Formula  Space group  Case  Theory  E_ads(H) on an anion [eV]
orthorhombic Gd₂TiO₅(210) slab  Pnma  -  r²SCAN+U  0.63
monoclinic SrCaCrNbO₆(001) slab  Pc  -  r²SCAN+U  -0.05
cubic In₃VO₆(111) slab  Ia3̄  on: anion  r²SCAN+U  -0.70
perovskite neodymium orthochromite(100) slab  -  on: anion  r²SCAN+U  -0.46
fresnoite-type Tl₂V₃O₈(100) slab  -  -  r²SCAN+U  -0.39
O'3-sodium nickel dioxide(001) slab  C2/m  on: anion  r²SCAN+U  -1.27
monoclinic Ca₂VO₃(131) slab  C2/m  on: anion  r²SCAN+U  1.13
rhombohedral Mg₄VO₅(101̄10) slab  R3̄m  on: anion  r2SCAN meta-GGA  1.64
M'-type thulium orthotantalate(010) slab  -  -  r2SCAN meta-GGA  1.56
orthorhombic Ba₂WO₅(001) slab  Pnma  -  r2SCAN meta-GGA  0.68
monoclinic BaWTeO₅F₂(100) slab  P2₁/c  -  r2SCAN meta-GGA  0.51
YVO3  Pnma  (121) surface  r2SCAN meta-GGA  0.01